{"compound": "amorphous InGaZnO4", "system": "H atom (of a hydroxyl; nearest O at 0.992 and 1.77 Å; its O has Ga at 1.88 Å (which has 4 O), Zn at 2.06 Å (5 O)) at interstitial H (charge +1; as a hydroxyl; nearest metals Zn at 2.3 Å, Ga at 2.4 Å, Zn at 2.8 Å, In at 3.0 Å and Ga at 3.1 Å)", "method": "HSE06 on r2SCAN geometries", "remark": "such values missed their lab check, which had only other elements; a learned potential made the glass; the structure isn't a minimum in HSE06; includes a lasting rearrangement of the glass", "²H quadrupole coupling C_Q (eQV_zz/h) [MHz]": 0.219, "EFG asymmetry parameter η": 0.03}